## β-N$_4$Si$_3$, phosphorus at the nitrogen position (P$_\text{N}$), charge +1, spin 1/2, on the N site with 3 Si at a mean 1.73 Å, about C3h symmetry, nucleus: P with 3 Si at 2.12 to 2.13 Å, part of the defect and with the most spin
HSE results
remark: this charge is never the stable one
Voronoi spin population of the atom: 0.640 electrons
s-orbital spin population in the atom's PAW sphere: 0.019 electrons
integrated p spin density inside the atomic PAW sphere: 0.396 electrons
N$_d$↑ − N$_d$↓ in the atom's PAW sphere: -0.003 electrons

## 4H-CSi [No. 186], phosphorus–vacancy complex (P$_\text{Si}$–V$_\text{Si}$), 4H polytype, charge -2, spin 1/2, on the hexagonal site of Si and the quasi-cubic site of Si, about C1 symmetry, nucleus: Si with 4 C at 1.83 to 1.91 Å, 1.83 Å from the atom with the most spin, the lower in isotropic coupling's size of 2 such
r²SCAN on HSE06 geometries results
Voronoi spin population of the atom: 0.002 electrons